DFT results

BaSrPtSi (R3m), (11-20) surface, 6.4 Å film | r²SCAN+SOC | work function 2.61 eV
AlCuPt<sub>4</sub>Co<sub>2</sub> (Cm), (0 1 0) facet, thickness t = 5.4 Å | PBEsol | work function 4.89 eV
AgAu<sub>2</sub>Nb (P4/mmm), (1 1 0) facet, thickness t = 8.1 Å | LDA | work function 4.69 eV
GaPtMg<sub>2</sub>Sr, thin film exposing the (100) face, ~9 Å thick | HISS | work function 3.38 eV
Cu<sub>3</sub>Pd<sub>3</sub>Cr, thin film exposing the (0001) face, ≈11-Å-thick layer with the outermost Cr substituted by Mn, indices in the ordered crystal's lattice basis | HISS | work function 4.78 eV
MoW<sub>6</sub> (C2/m), (1 0 0) facet, thickness t = 9.0 Å | r2SCAN | work function 4.26 eV
BaSbAs (P3m1), (11-20) facet, thickness t = 7.2 Å | HSE06 | work function 3.16 eV
AlY<sub>4</sub>Se<sub>2</sub> (Cmcm), (1 1 0) facet, thickness t = 7.6 Å | PBEsol | work function 3.23 eV